- Ti5Te4 (titanium telluride) (space group I4/m): DFT-PBEsol density of electronic states g(E) within roughly 0.2 eV on either side of the Fermi level 0.736 states/eV per atom
- BeZnTe2 (beryllium zinc telluride) (space group P-4m2), -0.75% equibiaxial strain in (001): PET-OMat-S+D3(BJ) (machine-learned potential) E(ε) − E(0) 0.651 meV per atom, average in-plane normal stress (+ tensile, − compressive) -0.583 GPa